DFT results

When a pair made of a vacancy on the silicon sublattice and a hydrogen interstitial in α-quartz O2Si in P3_221 (charge 0, spin 1/2, about C1 symmetry, nucleus: O with 2 Si at 1.69 to 1.70 Å, part of the defect, 2.9 Å from the atom with the most spin) is calculated with PBEsol on HSE06 geometries, the isotropic part of the ¹⁷O hyperfine tensor is 0.62 MHz, the ¹⁷O dipolar hyperfine coupling T (A∥ = a_iso + 2T) is -0.34 MHz, the electric quadrupole interaction constant eQV_zz/h of O-17 is -7.47 MHz and the spin density integrated over the atom's Voronoi cell is 0.000 electrons.